Computed values

At the r2SCAN on r2SCAN+rVV10 geometries level, an O atom (bonded to C, and to Hf of the surface; O-C 1.27 Å, O-surface Hf 2.17 Å) of intact adsorbed W(CO)6 on clean m-HfO2(-111) (adsorption density 0.76 nm⁻²) shows a ground-state Bader charge of O of -1.23 e, a Bader charge on core-ionised O, counting the hole's positive charge of -0.74 e and a ΔN_Bader of the adsorbate (core-hole state minus ground state, overestimates charge transfer) of 0.26.